Calculations on the (01-12) surface of Ca$_{7}$SnTa$_{12}$O$_{38}$ (R3) with r2SCAN yield a surface energy γ of 0.93 J/m².